We ran TM on CaSiGeO5 (C2/c) (remark: doubtful: it includes the strain energy of another functional's geometry) and found that its energy of mixing from CaGe2O5 and CaSi2O5 in the C2/c structure is -30.99 meV/atom.
When Ca2Si3GeO10 (P-1) is calculated with HISS (remark: doubtful: it includes the strain energy of another functional's geometry), the energy of mixing from CaGe2O5 and CaSi2O5 in the C2/c structure is -18.68 meV/atom.